{"compound": "Ga2AlPAs2", "space_group": "I-4m2", "system": "+0.8% biaxial strain in the (001) plane", "method": "DFT-PBEsol", "strain energy per atom [meV per atom]": 0.938, "average in-plane stress (tensile positive) [GPa]": 0.931}
{"compound": "Ba2CaZn3O3S3", "space_group": "No. 146", "system": "-1.5% (0001) biaxial strain", "method": "DFT-r2SCAN", "strain energy per atom [meV per atom]": 3.659, "average in-plane stress (tensile positive) [GPa]": -2.008}
{"compound": "GeSi2", "space_group": "No. 119", "system": "biaxially strained by -3% in the (001) plane, cell otherwise fixed", "method": "Tersoff (force field)", "strain energy per atom [meV per atom]": 25.84, "average in-plane stress (tensile positive) [GPa]": -7.046}
{"compound": "AgZn2InSe4", "space_group": "No. 121", "system": "-3% (001) biaxial strain", "method": "PET-OMat-S+D3(BJ) (machine-learned potential)", "strain energy per atom [meV per atom]": 7.615, "average in-plane stress (tensile positive) [GPa]": -1.669}
{"compound": "1T-SnSe2", "space_group": "P-3m1", "system": "+3.38% shear strain between [11-20] and [0001]", "method": "DFT (LDA)", "strain energy per atom [meV per atom]": 0.955, "shear stress τ [GPa]": 0.344}
{"compound": "zincblende ZnTe", "system": "shear strain of +3% between the [110] and [001] directions", "method": "DFT-PBEsol", "strain energy per atom [meV per atom]": 2.534, "shear stress τ [GPa]": 0.970}
{"compound": "RbSnInBr4Cl2", "space_group": "No. 5", "system": "-0.8% (001) biaxial strain", "method": "PET-OMat-S (machine-learned potential)", "strain energy per atom [meV per atom]": 0.387, "average in-plane stress (tensile positive) [GPa]": -0.202}
{"compound": "wurtzite BeO", "space_group": "P63mc", "system": "+1% uniaxial strain along [1-100]", "method": "DFT-PBEsol", "strain energy per atom [meV per atom]": 0.831, "σ_uniaxial (tensile > 0) [GPa]": 3.875}